## chalcopyrite ZnGeAs$_{2}$, conduction electrons
r²SCAN with spin–orbit coupling results
remark: The undoped crystal's own electrons and holes change the coefficient by 10 μV/K or more up to 10¹⁸ per cm³ at 900 K, and the second set's often at heavier doping and lower temperature too. Those values hang on the gap, and on giving electrons and holes the same relaxation time. r2SCAN usually makes a gap too narrow. HSE06 gives these bands a gap of 0.96 eV
(S²σ/τ)_max at T = 300 K subject to abs(S) ≥ 100 μV/K: 8.0 ×10¹⁰ W/(m K² s)
(S²σ/τ)_max at T = 600 K subject to abs(S) ≥ 100 μV/K: 39 ×10¹⁰ W/(m K² s)

## stibnite Sb$_{2}$S$_{3}$, p-type conduction
HSE06 with spin–orbit coupling results
Seebeck coefficient α for a doping density of 1e+18/cm³ at 300 K: 470 μV K⁻¹
Seebeck coefficient α for a doping density of 1e+19/cm³ at 300 K: 281 μV K⁻¹
Seebeck coefficient α for a doping density of 1e+20/cm³ at 300 K: 148 μV K⁻¹
Seebeck coefficient α for a doping density of 1e+21/cm³ at 300 K: 64 μV K⁻¹

## NbN2F5 [Imm2]
r²SCAN+rVV10 and r²SCAN results
ν of the strongest IR band: 669 cm⁻¹
integrated molar absorption coefficient of the strongest IR band: 568 km/mol
total intensity of the IR-active modes: 1942 km/mol
largest ω$_{LO}$ among the polar modes: 2416 cm⁻¹

## Al2 Pd1 Pt3 Y2 [P3m1, trigonal]
PBEsol with spin–orbit coupling results
ω$_{p}$: 4.3 eV
RMS Fermi speed: 0.49 ×10⁶ m/s
density of states at the Fermi level for both spins: 0.53 per eV per atom
Eliashberg coupling constant λ: 0.35
transport e-ph coupling strength (λ$_{tr}$): 0.38
phonon energy at 50% of the integrated transport EPC strength λ$_{tr}$: 14 meV

## Ag2 Ga2 S1 Se3 [C2, monoclinic], conduction electrons
r²SCAN with spin–orbit coupling results
Seebeck coefficient α for a doping density of 1e+18/cm³ at 300 K: -233 μV K⁻¹
Seebeck coefficient α for a doping density of 1e+19/cm³ at 300 K: -83 μV K⁻¹
Seebeck coefficient α for a doping density of 1e+20/cm³ at 300 K: -23 μV K⁻¹

## Ge1 Pr1 Ru1 [P4/nmm, tetragonal]
r²SCAN results
(1/ρ)(dρ/dT) at 300 K: 0.35 % per K
ρ(77 K): 11 μΩ cm
electrical resistivity ρ at 300 K of a 8 nm wire oriented along the most favourable of the three axes: 65 μΩ cm
current-weighted MFP at 300 K: 2.9 nm
Drude lifetime τ$_{D}$ at T = 300 K: 7.5 fs
electronic part of the thermal conductivity at 300 K derived from the electrical resistivity via the W–F law: 12 W/(m·K)

## As1 Cu1 S2 [Pnma, orthorhombic], conduction electrons
r²SCAN with spin–orbit coupling results
remark: The undoped crystal's own electrons and holes change the coefficient by 10 μV/K or more up to 10¹⁹ per cm³ at 600 K and up to 10²⁰ at 900 K, and the second set's often at heavier doping and lower temperature too. Those values hang on the gap, and on giving electrons and holes the same relaxation time. r2SCAN usually makes a gap too narrow. HSE06 gives these bands a gap of 1.15 eV
largest ratio of power factor to scattering time at 300 K: 27 ×10¹⁰ W/(m K² s)
largest ratio of power factor to scattering time at 600 K: 44 ×10¹⁰ W/(m K² s)
largest ratio of power factor to scattering time at 900 K: 55 ×10¹⁰ W/(m K² s)

## Mn1 O8 P2 Sr1 [P-3, trigonal]
r²SCAN+U results
phonon contribution to the Helmholtz free energy (T = 50 K): 90 meV per atom
phonon contribution to the Helmholtz free energy (T = 100 K): 88 meV per atom
phonon contribution to the Helmholtz free energy (T = 200 K): 80 meV per atom
phonon contribution to the Helmholtz free energy (T = 298 K): 66 meV per atom
phonon contribution to the Helmholtz free energy (T = 600 K): -9 meV per atom
phonon contribution to the Helmholtz free energy (T = 1000 K): -160 meV per atom